1. monoclinic Sn5Co2Lu4 (C2/m, #12): r²SCAN a-axis lattice constant 13.56 angstrom, unit cell dimension b 4.309 angstrom, lattice parameter c 10.43 angstrom, calculated density 9.649 g/cm^3, average nearest-neighbour interatomic distance 2.711 angstrom, β (conventional cell) 127.1 °
2. rhombohedral AgLaSeTe (R-3m, #166), Bi_Se center, 1 in 8: WC (remark: doubtful: the moment doesn't fit the electron count, so bands are partly filled on this k-mesh) total spin moment ms of the cell 0.778 Bohr magnetons, maximum site-projected spin moment 0.243 Bohr magnetons
3. hexagonal GaZnMg (P-6m2, #187), In_Zn center, 1 in 12: r²SCAN D(E) averaged from about 0.4 eV below to about 0.4 eV above EF 0.263 states/eV per atom
4. Sc6AlN7 (R-3), neutral N vacancy (next to 1 Al and 5 Sc), 28-atom cell, from the pure elements: r²SCAN energy of formation 3.81 eV